Computed values

* MgBe3C8 [Immm]: rVV10 (remark: doubtful: the cell and its end members may not have kept one structure) energy of mixing from MgC2 and BeC2 in the P42/mnm structure 64.99 meV/atom